compound & space group & theory & result \\
\hline
Ta2CrN3 & P-6 & DFT (PBEsol) & mass per unit volume 12.08 g cm⁻³; mean nearest-neighbor separation 2.042 Å; length of lattice vector a 5.056 Å; c 2.832 Å; mean Cr-site bond distance (CN = 6) 2.068 Å \\
WZrS2Te2 & Pm & PBE+D3(BJ) & mass per unit volume 7.032 g cm⁻³; mean nearest-neighbor separation 2.585 Å; length of lattice vector a 6.158 Å; b lattice parameter 3.400 Å; c 13.49 Å; conventional-cell β 96.40 degrees \\
Sn3C2Ge & Cmc21 & DFT (PBE) & mass per unit volume 6.209 g cm⁻³; mean nearest-neighbor separation 2.292 Å; length of lattice vector a 3.803 Å; b lattice parameter 20.09 Å; c 6.341 Å; mean radius of the first coordination shell around the tin site 2.255 Å \\
HgTlTe & Pnma & DFT (PBEsol) & mass per unit volume 10.19 g cm⁻³; mean nearest-neighbor separation 3.121 Å; length of lattice vector a 7.445 Å; b lattice parameter 4.800 Å; c 9.713 Å; mean Hg-site bond distance (CN = 4) 3.100 Å \\
Ga5AlAs6 & P3m1 & DFT (PBEsol) & mass per unit volume 5.022 g cm⁻³; mean nearest-neighbor separation 2.450 Å; length of lattice vector a 3.994 Å; c 19.74 Å; mean As-site bond distance (CN = 4) 2.453 Å \\
Pb2BiTaO6 & P4/mmm & DFT (PBEsol) & mass per unit volume 9.959 g cm⁻³; mean nearest-neighbor separation 2.223 Å; length of lattice vector a 4.212 Å; c 8.464 Å; mean Ta-site bond distance (CN = 2) 1.929 Å \\
Ga2NAs & R3m & DFT (PBE) & mass per unit volume 5.438 g cm⁻³; mean nearest-neighbor separation 2.117 Å; length of lattice vector a 3.634 Å; c 18.30 Å; mean N-site bond distance (CN = 4) 2.115 Å \\
AgBSi & P63/mmc & DFT (PBEsol) & mass per unit volume 5.909 g cm⁻³; mean nearest-neighbor separation 2.264 Å; length of lattice vector a 3.431 Å; mean Ag-site bond distance (CN = 12) 2.831 Å \\